First-principles data

tetragonal La₄Ca₂As₃N₂ [I4/mmm], neutral As vacancy (V_As) (8-fold site), 33-atom cell, μi = μi(pure element) | GGA-PBEsol | formation energy: 3.77 eV
triclinic Ge₅S₂SeTe₂ [P1], neutral antisite Ge on the Se sublattice (Ge_Se), 50-atom cell, μi = μi(pure element) | MACE-MPA-0 (machine-learned potential) | formation energy: 1.42 eV
In2AsSb [Pmc21], neutral O interstitial, 32-atom cell, from the pure elements | HSE (remark: doubtful: it includes the strain energy of another functional's geometry) | formation energy: -0.77 eV
tetragonal Pt₁₄MoNb [P4/mmm], neutral Pt vacancy (V_Pt) (site 1 of 5), 32-atom cell, μi = μi(pure element) | PET-MAD-S 1.6 (machine-learned potential) | formation energy: 1.05 eV
monoclinic Ge₃Si [Pm], neutral Ge vacancy (V_Ge) (site 3 of 12), 64-site supercell, μ_Si at the Si-rich limit | PET-OMAD-S (machine-learned potential) | formation energy: 2.47 eV
tetragonal Pt₄Zr₃Sb₄ [I4̄2m], neutral antisite Sb on the Zr sublattice (Sb_Zr) (site 1 of 2), 33-atom cell, μi = μi(pure element) | rev-vdW-DF2 (remark: doubtful: it includes the strain energy of another functional's geometry) | formation energy: 3.30 eV
cubic WV [Fd3̄m], neutral C interstitial (Cᵢ), 32-site supercell, μ_V at the V-rich limit | r²SCAN | formation energy: 0.23 eV
CeFeSi [P4/nmm], neutral Ce-on-Fe antisite, 24-atom cell, from the pure elements | PET-OMat-S (machine-learned potential) | formation energy: 3.23 eV
monoclinic RbSO₂H [C2/m], neutral O vacancy (V_O) (site 2 of 3), 40-atom cell, μi = μi(pure element) | MACE-MPA-0 (machine-learned potential) | formation energy: 3.00 eV
TaMoS4 [R3m], neutral S vacancy (site 4 of 4), 24-atom cell, from the pure elements | MS0 (remark: doubtful: it includes the strain energy of another functional's geometry) | formation energy: 3.12 eV
Y2Sc2In3N7 [R3m], neutral In vacancy (site 1 of 3), 42-atom cell, from the pure elements | vdW-DF-cx (remark: doubtful: it includes the strain energy of another functional's geometry) | formation energy: 5.40 eV
tetragonal BiGaNi₅ [P4/mmm], neutral antisite Ni on the Ga sublattice (Ni_Ga), 28-atom cell, μi = μi(pure element) | r²SCAN | formation energy: 1.72 eV
tetragonal NiVLaP₂ [I4̄m2], neutral antisite Ni on the vanadium sublattice (Ni_V), 25-atom cell, μi = μi(pure element) | GGA-PBEsol | formation energy: -0.33 eV
Cs2LiYI6 [Fm-3m], neutral Y vacancy, 40-atom cell, from the pure elements | MACE-MPA-0 (machine-learned potential) | formation energy: 7.57 eV
ScAl2N3 [Cm], neutral F interstitial, 36-atom cell, from the pure elements | TPSS (remark: doubtful: it includes the strain energy of another functional's geometry) | formation energy: -0.60 eV
Mg3Sn2ZnO6 [Pm], neutral O vacancy (next to 1 Mg and 3 Sn), 24-atom cell, from the pure elements | DFT-LDA (remark: doubtful: it includes the strain energy of another functional's geometry) | formation energy: 4.40 eV
Mg4Pd3 [R-3], neutral Mg vacancy (next to 7 Mg and 7 Pd), 28-atom cell, Mg-rich | r²SCAN (remark: doubtful: a label or description may not fit the structure that was computed) | formation energy: 0.17 eV
trigonal AlBaP₂O₈ [P3̄m1], neutral O vacancy (V_O) (4-fold site), 36-atom cell, μi = μi(pure element) | r²SCAN (remark: doubtful) | formation energy: 0.25 eV
hexagonal WTa₂N₃ [P6̄m2], neutral N vacancy (V_N) (next to 6 Ta), 24-atom cell, μi = μi(pure element) | SevenNet-l3i5 (machine-learned potential) | formation energy: 3.74 eV
PbSi2C3 [P3m1], neutral C vacancy (site 4 of 6), 36-atom cell, from the pure elements | PBEsol+D3(BJ) (remark: doubtful: it includes the strain energy of another functional's geometry) | formation energy: 3.64 eV
cubic ZnCdSc₄O₈ [F4̄3m], neutral antisite Zn on the Sc sublattice (Zn_Sc), 28-atom cell, μi = μi(pure element) | GGA-PBEsol | formation energy: 7.31 eV
monoclinic TaHfCa₂N₄ [P2/m], neutral N self-interstitial (Nᵢ), 32-atom cell, μi = μi(pure element) | GGA-PBEsol | formation energy: 2.66 eV
trigonal Ga₂Mo₃VC₂ [P3m1], neutral C vacancy (Vac_C) (next to 6 Mo), 32-atom cell, μi = μi(pure element) | PET-OMat-S (machine-learned potential) | formation energy: 0.23 eV
trigonal Sn₂Zn₂CaBa [P3̄m1], neutral Ba vacancy (V_Ba), 24-atom cell, μi = μi(pure element) | GGA-PBEsol (remark: doubtful: it relaxed to a cell whose proportions differ from the given one's by over 8%) | formation energy: 3.20 eV
tetragonal Zn₆NiMn [P4/mmm], neutral Zn vacancy (V_Zn) (site 2 of 2), 32-atom cell, μi = μi(pure element) | r²SCAN | formation energy: 1.05 eV
orthorhombic Al₉TaTi₂ [Fmmm], neutral H interstitial (Hᵢ), 36-atom cell, μi = μi(pure element) | OFR2 (remark: doubtful: it includes the strain energy of another functional's geometry) | formation energy: 0.18 eV
orthorhombic Al₃Ga₃PSb₅ [Pmm2], neutral Al vacancy (V_Al) (site 3 of 3), 24-atom cell, μi = μi(pure element) | HSE (remark: doubtful: it includes the strain energy of another functional's geometry) | formation energy: 3.15 eV
GaSI [Pmn21], neutral I vacancy, 36-atom cell, from the pure elements | r2SCAN+D3(BJ) | formation energy: 2.23 eV
MoW₂Ta₂S₁₀, neutral Ta vacancy (V_Ta) (site 1 of 2) in a sheet, 30-atom cell, μi = μi(pure element) | GGA-PBEsol | formation energy: 6.48 eV
tetragonal Pd₂LaO₄ [I4₁/a], neutral Pd vacancy (V_Pd), 28-atom cell, μi = μi(pure element) | r²SCAN | formation energy: 4.08 eV
cubic In₅Sr [F4̄3m], neutral Sr vacancy (V_Sr), 24-site supercell, μ_In at the In-rich limit | r²SCAN | formation energy: 0.81 eV
Hf10Ga6C [P-31m], neutral Ga interstitial, 34-atom cell, from the pure elements | r2SCAN+SOC (remark: doubtful: it includes the strain energy of another functional's geometry) | formation energy: 0.70 eV